DFT results

amorphous SiO<sub>2</sub> surface with an OH density of 4.1 nm⁻², (cyclopentadienyl)tris(dimethylamido)zirconium adsorbed, 1.45 nm² cell | transition-state theory on rev-vdW-DF2//r²SCAN+rVV10 (remark: not checked against measurements; one patch of a glass that a learned potential made; the slab has a lower form) | Arrhenius activation energy of molecular desorption (250 °C) 1.14 eV | log10 of the rate constant of molecular desorption in s⁻¹ (150 °C) 7.8 | log10 of the rate constant of molecular desorption in s⁻¹ (250 °C) 10.4 | log10 of the rate constant of molecular desorption in s⁻¹ (350 °C) 12.2